Crystal & Symmetry & Case & Theory & Remark & Result & expt. \\
\hline
monoclinic InGaO3 & C2/m & - & PBE & - & computed VBM–CBM gap 1.23 eV & band gap 3.3 eV (β-Ga2O3 type, approximate) \\
Sn2SSe & R-3m & (11-20) surface, 4.1 Å film & optB86b-vdW & - & conduction band minimum below the vacuum level 3.74 eV & - \\
cubic RbBH4 & F-43m & (001) surface, 10.4 Å film & PET-OMAD-S+D3(BJ) (machine-learned potential) & - & E$_{surf}$ 0.23 J/m² & - \\
CaZnO$_{2}$ & P$\bar{4}$m2 & aluminum-for-zinc substitution (AlZn), substitution level 1/8 & PBEsol & - & average of the 4 shortest interatomic distances from the doping site 1.811 Å; change in average atomic volume 9.757 % & - \\
CsRb$_{3}$(110) surface & Fm$\bar{3}$m & 4.0-Å-thick slab & revPBE & doubtful: it includes the strain energy of another functional's geometry & E$_{surf}$ 0.06 J/m² & - \\
GaAlNAs & P3m1 & (11-20) surface, 10.6 Å film & PBEsol+D3(BJ) & - & VBM depth below vacuum 4.48 eV & - \\
HfZrTi$_{2}$O$_{8}$ & P1 & - & PBE & - & E$_{form}$ -3.26 eV/atom & - \\
NbS$_{2}$ (niobium disulfide) & - & 2D sheet & LDA & doubtful & electronic DOS in a window of about ±0.4 eV centered on the Fermi energy 0.674 states/eV per atom & - \\